Simulation summary

| Compound | Space group | System | Method | Electron affinity [eV] |
|---|---|---|---|---|
| SiGe | Pmma | (100) surface, H-passivated thin film, t = 11.9 Å | HSE06@PBE | 3.28 |